Calculated properties

[r²SCAN] Nb11Ru (space group Immm), +3% [010] uniaxial strain: distance from Nb to its farthest first-shell neighbor = 3.485 Å, average lateral strain = -0.873 %
[r²SCAN] CuNbO3 (space group P21/c), (100) in-plane biaxial strain of +0.8%: distance from Nb to its farthest first-shell neighbor = 2.205 Å, strain component in the direction normal to (100) = -1.120 %
[r²SCAN] NbAu5 (space group Cmmm), +2% biaxial strain in the (001) plane: distance from Nb to its farthest first-shell neighbor = 2.999 Å, strain component in the direction normal to (001) = -3.094 %
[r²SCAN] N5Nb3TaV (space group Cm), (001) in-plane biaxial strain of +2%: distance from Nb to its farthest first-shell neighbor = 2.259 Å, strain component in the direction normal to (001) = -1.125 %
[r2SCAN+D3(BJ)] Hf2NbS8Sn (space group P2/m), +2% [001] uniaxial strain: distance from Nb to its farthest first-shell neighbor = 2.495 Å, average lateral strain = -0.389 %
[r2SCAN+D3(BJ)] Nb3VSe10 (space group Pm), +2% biaxial strain in the (001) plane (remark: doubtful): distance from Nb to its farthest first-shell neighbor = 2.878 Å
[r²SCAN] Ge5Nb2SiTa (space group C2), (001) in-plane biaxial strain of +1.2%: distance from Nb to its farthest first-shell neighbor = 2.928 Å, strain component in the direction normal to (001) = -0.387 %
[HSE] monoclinic aluminum niobate (space group C2/m), +1.5% [010] uniaxial strain: distance from Nb to its farthest first-shell neighbor = 2.297 Å, average lateral strain = -0.379 %